| crystal | space group | case | functional | remark | result |
|---|---|---|---|---|---|
| 4H-carborundum | P6₃mc | vanadium incorporated on the Si sublattice adjacent to F in an interstitial position, 4H polytype, charge -1, spin 1/2, on the hexagonal site of Si, about Cs symmetry, nucleus: Si with 1 F at 1.88 Å and 4 C at 1.91 to 1.94 Å, 3.08 Å from the atom with the most spin, mean of 2 alike | DFT-HSE06 | a mean over unlike nuclei or directions | spin-up minus spin-down electron count in the atom's Voronoi cell 0.009 electrons; PAW-sphere s spin population of the atom 0.003 electrons; integrated p spin density inside the atomic PAW sphere 0.005 electrons |
| carbon interstitial (C_i) in the vicinity of the SiO₂–4H-SiC(1-100) interface | - | 2.4 Å into the 4H-SiC from interface 1, bonded to 1 C + 2 Si at charge +2, bonded to 1 C + 3 Si at charge -2, Fermi level at the VBM of 4H-SiC, against graphite | HISS | one site in one model; the defect moves or rebonds away from this site; not checked against measurements | E_f (q = 0) 6.07 eV |
| hydroxylated (-111) surface of monoclinic HfO₂ with 2.3 terminal OH/nm² and 2.3 bridging OH/nm² | - | band of the O-H stretch of OH bonded to Hf (one mode per cell) at the reacting site before the step O-H* + O-MoO2Cl* → (O)2MoO2* + HCl (earlier: MoO2Cl2 binds at O-H and loses Cl as HCl), cell area 1.3 nm² | rev-vdW-DF2 | not checked against measurements; other bonds also changed, which the equation doesn't show | IR intensity per cell with the field normal to the surface 9.9 km/mol |
| the reaction Rh(cyclo[CH2CH2CHCHCH2CHCHCH])(Cp)* → Rh(Cp)* + cyclo[CH2CH2CHCHCH2CHCHCH]* on Rh(100) | - | - | harmonic transition-state theory on optB88-vdW//rev-vdW-DF2 | the same calculation in rev-vdW-DF2 missed its lab check on barriers; an adsorbate's ring lies on the surface, and has nearly left its metal; close to its periodic image, so may depend on the cell's size; DFT didn't follow the whole path; an earlier saddle may be higher | log10 of the forward rate coefficient in s⁻¹ at 200 °C 7.9; log10 of the forward rate coefficient in s⁻¹ at 300 °C 8.7; log10 of the forward rate coefficient in s⁻¹ at 400 °C 9.2 |
| atomic H adsorbed on Al/Ni-terminated NiAl(110) precovered with 1.2 iPr-dad per nm² | - | 1.64 nm² cell, iPr-dad: 1,4-diisopropyl-1,4-diazabutadiene | RPBE//rev-vdW-DF2 | the same calculation in rev-vdW-DF2 missed its lab check on clean surfaces | formation energy w.r.t. H₂ gas -0.17 eV |
| gas-phase ligand exchange between RhF₆ and Zn(C₂H₅)₂ to form Rh(C₂H₅)F₅ and Zn(C₂H₅)F | - | - | PBE0-D3(BJ)//ωB97X-D3(BJ) | not checked against measurements; a species has a lower, rearranged form; a species is a high-lying quartet, not what would really form | enthalpy of reaction at 298 K -227.5 kJ mol⁻¹ |
| clean Ge(100)-p(2×2) with buckled dimers | - | O atom (in OH; bonded to H, and to Ge of the surface) of the adsorbed product of the step H2O → OH* + H* (H2O dissociates at a bond to H), 0.78 nm⁻² coverage | r2SCAN ΔSCF on r2SCAN+rVV10 geometries | not checked against measurements; the product may have lower forms | shift in O 1s core ionisation energy relative to oxygen attached to 2 H in H₂O gas -3.83 eV; O 1s binding-energy shift excluding final-state relaxation, relative to O coordinated to 2 H in gaseous H₂O 0.14 eV; final-state contribution to the O 1s core-level shift relative to O bonded to 2 H in gas-phase H₂O -3.97 eV |
| clean (10-10) facet of AlN | - | ordered monolayer of the phosphonic acid C11H26NO3P (R-PO(OH)2 → RPO3H* + H*, R = 11-aminoundecyl, H* on a surface anion), coverage 3.24 molecules nm⁻², 1 per surface cell | r2SCAN+rVV10 on rev-vdW-DF2 geometries | this kind of calculation missed its lab check; such changes were mostly too negative; protons moved, so the layer isn't quite the equation's product | work function change upon coating (vacuum level shift, no band bending) 0.12 eV |
| SiO₂(101) (α-cristobalite, 4.9 single silanols/nm²) | - | band of the rock of CH3 bonded to C (mixed with the skeletal bend at N bonded to two C and Hf; Hf-N stretch of N bonded to two C and Hf; the 6th highest in wavenumber of 7 such; one mode per cell) at the reacting site after the step O-H* + Hf(NEt2)4 → O-Hf(NEt2)3* + HNEt2, cell area 1.6 nm² | DFT-PBEsol | not checked against measurements; the product may have lower forms; rough, from few k-points | IR intensity per cell summed over both in-plane directions 15 km/mol |
| a-Ga-Zn-O (cation ratio Ga:Zn = 5:1) | - | O atom (neighbours Ga at 1.89 Å (which has 4 O), Ga at 1.92 Å (5 O), Zn at 1.92 Å (4 O); H at 2.25 Å; 2.25 Å from the defect) at interstitial H (charge -1; as H on metal; nearest metals Ga at 1.6 Å, Ga at 1.7 Å, Ga at 2.8 Å, Ga at 3.0 Å and Ga at 3.1 Å) | HSE06 on r2SCAN geometries | such values missed their lab check; a learned potential made the glass; usually not the lowest form at this charge | oxygen-17 quadrupolar coupling C_Q 5.62 MHz; asymmetry η_Q of the quadrupole coupling tensor 0.58 |
| Si dangling bond (backed by two Si and one Ge) with B in place of the Si near the interface of HfO2/SiO2 on Si0.75Ge0.25(001) strained to Si | - | 0.5 Å beneath interface 1 in Si₀.₇₅Ge₀.₂₅, upper (001) Si₀.₇₅Ge₀.₂₅–SiO₂ interface | DFT-r2SCAN | one site in one model; the same calculation in HSE06 missed its lab check | energy of the 0/-1 transition level relative to the valence-band edge of Si₀.₇₅Ge₀.₂₅ 0.42 eV |
| bare Cu(111) | - | Hf atom (bonded to 4 O, and to 2 Cu of the surface) of intact adsorbed Hf(OtBu)4, coverage 0.67 per nm² | PBEsol ΔSCF on r2SCAN+rVV10 geometries | not checked against measurements; less sure for a transition metal in a compound | core-level Hf 4f7/2 binding-energy shift (relative to Hf bonded to 4 O in gaseous Hf(OtBu)4, after adding the adsorbate-free surface's work function) -0.16 eV |
| beta-Ga2O3 | C2/m | S migration by the vacancy mechanism, path: the lowest for long-range travel along one line, on O's site, paired with a vacancy of O, charge 0 | DFT-HSE06 | a rival form or path lies close; not checked against measurements | migration volume (positive if pressure raises the barrier) 5.9 Å^3; strain derivative of the migration barrier for biaxial strain in the (001) plane (tensile positive) -173 meV/%; strain derivative of the migration barrier for uniaxial stress along [100] (tensile strain positive) 4 meV/% |
| a-In–Ga–Zn–O with cation ratio In:Ga:Zn = 2:1:3 | - | Zn atom (bonded to 4 O; 2.65 Å from the defect) at interstitial H (charge +1; as a hydroxyl; nearest metals Zn at 2.4 Å, In at 2.5 Å, Zn at 2.7 Å, In at 2.7 Å and Ga at 3.0 Å) | DFT-r2SCAN | such values missed their lab check; a learned potential made the glass; includes a lasting rearrangement of the glass | ⁶⁷Zn C_Q 22.4 MHz; asymmetry η_Q of the quadrupole coupling tensor 0.45 |
| dissociation of adsorbed SiHI₃ into adsorbed SiHI₂ and adsorbed I on Ni-terminated δ-Ni₂Si(100), axes ordered b < a < c, at a PF₃ precoverage of 2.9 nm⁻² | - | surface cell area 1.05 nm² | r2SCAN+rVV10//rev-vdW-DF2 | not checked against measurements; the layer rearranges into a higher form than its reference, and a lower one may exist; an adsorbate has partly split; an adsorbed state may be short-lived | Δ_rE for separately adsorbed species -1.00 eV |
| (0001) surface of β-Si₃N₄ bearing 6.0 NH₂ and 6.0 NH per square nanometer | - | band of the scissor of NH2 bonded to Si (4 modes per cell) at the reacting site after the step N-H* + HfI4 → N-HfI3* + HI, cell area 1.5 nm² | rev-vdW-DF2 | such values missed their lab check in r2SCAN+rVV10; the product may have lower forms | mean harmonic wavenumber weighted by IR intensity 1514 cm^-1 |
| Si₀.₅Ge₀.₅(100)-(2×1):Cl with one Cl per dimer atom | - | C atom (bonded to 2 C and N) of intact adsorbed aniline, 0.82 nm⁻² coverage | r2SCAN+rVV10 | one random arrangement of the alloy | C-C bond distance 1.39 Å; bond distance R(C–N) 1.46 Å; z coordinate relative to the highest non-hydrogen atom of the slab without adsorbate 1.1 Å |
| amorphous In-Ga oxide (In:Ga = 1:1) | - | O atom (bonded to 1 In and 2 Ga; 3.16 Å from the defect) at interstitial H (charge +1; as a hydroxyl; nearest metals In at 2.4 Å, Ga at 2.4 Å, Ga at 2.5 Å, In at 2.6 Å and In at 3.8 Å) | LAK on r2SCAN geometries | such values missed their lab check; a learned potential made the glass | oxygen-17 quadrupolar coupling C_Q 3.57 MHz |
| hydrolytic Si–N scission mediated by aqueous H₃PO₄ in a Si(NHSiH₃)₂F-NHSiH₃ cluster representing silicon nitride | - | 3 additional explicit water molecules, 1 M etchant, associative mechanism | ωB97M-V/SMD//B3LYP-D4 | this method missed its lab check | Gibbs free energy of TS7 relative to separated reactants (Si–N cleavage, 25 °C) 38.8 kJ mol⁻¹ |
| Pt(111)/wz-Al₀.₆₇Sc₀.₃₃N(0001)/Pt(111) heterostructure under short-circuit conditions | - | film 8 cation layers thick, zigzag-chain ordering of the rarer cation, fcc Pt coherently strained to the film, abrupt monodomain model, top electrode's interface-facing metal layer fully substituted by Mo, P pointing toward the bottom interface | RPBE on r2SCAN+rVV10 geometries | not checked against measurements; an electrode reconstructed | out-of-plane E-field in the film (negative if depolarizing) 7.8 MV/cm |
| P_Si + H near the SiO₂/Si(001) interface | - | distance from interface 1 into the Si: 7.8 Å | DFT-HSE06 | one site in one model; a metastable level; the passivant doesn't stay bonded at the defect; this method missed its lab check | +2/+1 CTL with respect to the VBM of Si 0.34 eV; +1/0 CTL with respect to the VBM of Si 0.16 eV |
| amorphous In-Ga-Zn oxide (In:Ga:Zn = 1:1:4) | - | Ga atom (bonded to 4 O; 2.89 Å from the defect) at interstitial H (charge +1; as a hydroxyl; nearest metals Zn at 2.4 Å, Zn at 2.4 Å, Zn at 2.5 Å, Zn at 2.7 Å and In at 2.7 Å) | DFT-r2SCAN | not checked against measurements; a learned potential made the glass; without the cell's charged background, about 0.2 eV higher per unit of positive charge; with the core hole its sign may differ | initial-state ΔBE(Ga 1s) vs. the Ga mean in the defect-free film 0.56 eV; initial-state contribution to the Ga 1s binding energy shift, referenced to the same atom with no defect present 0.40 eV |
| rutile TiO2 | P42/mnm | Al on Ti's site next to interstitial H, charge 0, C1 symmetry, local vibrational mode: the highest of 2, mainly a stretch of O-H | DFT-r2SCAN | the perfect host has unstable modes in r2SCAN | anharmonic fundamental frequency in the independent-mode approximation 3355 cm^-1; anharmonic v = 0 → 2 transition wavenumber 6496 cm^-1; anharmonic v = 0 → 1 transition wavenumber on deuteration (H → D) 2481 cm^-1; anharmonicity-corrected H/D isotopic wavenumber ratio 1.352; relative anharmonic shift from the harmonic wavenumber -5.5 % |
| HF/GeO₂(110) (rutile, 8.4 molecules nm⁻² adsorbed on the clean surface) | - | 1.07 nm² surface cell | r2SCAN+rVV10 | sensitive to the slab's thickness | average Bader charge on added H atoms coordinated to 1 O 0.67 e; average H-O distance for added H with 1 bonded O neighbors 0.997 Å |
| fourth transition state in the aqueous cleavage of the Si-N bond of Si(OSiH3)(NH2)2-NHSiH3 (a cluster model of silicon oxynitride) by H3PO4 with H3O⁺ | - | 3 further explicit waters, etchant at 1 mol/L, its parts already together, associative path; at this point: Si-O breaks | B3LYP-D4/C-PCM | - | Si(central)–N(leaving) bond length 1.715 Å; unsigned wavenumber of the imaginary mode 47 cm^-1 |
| gaseous Mo(CO)4(py) | - | name: tetracarbonyl(pyridine)molybdenum | PBE0-D3(BJ)//ωB97X-D3(BJ) | not checked against measurements | vertical IE 7.34 eV; adiabatic ionization energy (AIE) 7.11 eV; E(neutral) − E(anion) with both at the neutral equilibrium geometry 1.13 eV; EA (adiabatic) 1.26 eV; anion VDE 1.45 eV |
| low-density amorphous InGaZnO₄ (5.53 g/cm³) | - | O atom (bonded to 3 In and 1 Ga; 3.61 Å from the defect) at an O vacancy with one H 2.5 Å away (charge -1; as H on metal; the missing O was bonded to 4 In; the metals nearest to the vacant site are In at 1.9 Å, In at 2.0 Å, In at 2.5 Å, In at 2.7 Å and Ga at 3.6 Å) | DFT-r2SCAN | not checked against measurements; a learned potential made the glass; metals trap two of the electrons, and in HSE06 such forms are almost never as stable as charge +1; includes a lasting rearrangement of the glass; without the cell's charged background, about 0.2 eV higher per unit of positive charge; with the core hole its sign may differ | initial-state ΔBE(O 1s) vs. the O mean in the defect-free film 0.06 eV; initial-state contribution to the O 1s binding energy shift, referenced to the same atom with no defect present -0.57 eV |
| orthorhombic (Pca2_1) Hf₀.₅Zr₀.₅O₂(001) ferroelectric capacitor with Ti-terminated TiN(111) electrodes at zero bias | - | 8 cation planes thick, ordered alloy, rock-salt TiN strained to fit the film, single domain, polarization counted from cubic fluorite, with Si in place of all the outermost cations at its top interface, polarized away from the top interface, at the interface that the polarization points toward | r2SCAN+rVV10 | not checked against measurements; an interface reacted; the film became distorted at an interface; the film reconstructed here | areal density of O(film)–Ti(electrode) contacts 22.7 per nm²; length of the shortest contact between oxygen in the film and titanium in the electrode 2.08 Å; average O(film)–Ti(electrode) contact distance 2.18 Å; areal density of Hf(film)–Ti(electrode) contacts 12.6 per nm²; length of the shortest contact between hafnium in the film and titanium in the electrode 2.88 Å; average Hf(film)–Ti(electrode) contact distance 3.27 Å |
| diffusion of the interstitial O along the coincidence interface of B20 CoSi(001) with Ti-terminated TiN(111) | - | periodic interface cell with 6:15 surface cells, 0° between the lattices, TiN strain 1.5% × -2.4% | DFT-r2SCAN | this method missed its lab check; an idealized interface; the host has moments that may be an artifact; not relaxed in its magnetic state; r2SCAN probably overstates its magnetism; the interface was relaxed in a higher electronic state | defect formation energy at the boundary minus that of the same defect in bulk CoSi -4.01 eV |
| substoichiometric polar Pca2_1 Hf₀.₅Zr₀.₅O₂ with uncompensated oxygen vacancies occupying 3.12% of the O sublattice | - | (111)-oriented film at 0% epitaxial strain, biaxial, one Hf₁₆Zr₁₆O₆₂ special quasirandom structure, uniform switching through the t-phase | DFT-r2SCAN | not checked against measurements | ferroelectric switching barrier 63.6 meV per formula unit; energy of the switched state relative to the initial state, with the dopant sites unchanged 0.9 meV per formula unit; ½ΔP on switching, c-axis component 53.8 μC cm⁻² |
| aqueous ScCl₂(H₂O)-NHSc(OH)₂(H₂O) + HF + H₃O⁺ reaction (Sc–N cleavage, ScN cluster model) | - | 3 additional explicit water molecules, 1 M preassociated etchant, incoming ligand binds to the metal first | ωB97M-V/C-PCM//B3LYP-D4 | this method missed its lab check; includes the metal's uptake of water; the metal may hold too few waters; forms with a further bridge, which can be much lower, were left out | ΔG of the reactant complex vs. separated reactants (25 °C) -199.0 kJ mol⁻¹; Gibbs energy of activation Δ‡G for TS1 measured from the isolated reactants (formation of the Sc-F bond, 25 °C) -176.2 kJ mol⁻¹; free energy at 25 °C of the intermediate with the bond unbroken and a new non-aqua ligand on the metal centre, relative to the isolated reactants -240.7 kJ mol⁻¹; Gibbs free energy of the product complex relative to the separated reactants at 25 °C -318.2 kJ mol⁻¹ |
| clean (111) surface of Al | - | reaction AlHMe2 → AlMe2* + H* (dissociative adsorption), 1.10 nm² surface cell | transition-state theory on rev-vdW-DF2//r2SCAN+rVV10 | r2SCAN+rVV10 missed its lab check on barriers | log10 k (s⁻¹) for barrier crossing from the adsorbed state, 100 °C 6.0; log10 k (s⁻¹) for barrier crossing from the adsorbed state, 200 °C 7.7; log10 k (s⁻¹) for barrier crossing from the adsorbed state, 300 °C 8.8; log10 k (s⁻¹) for barrier crossing from the adsorbed state, 400 °C 9.6 |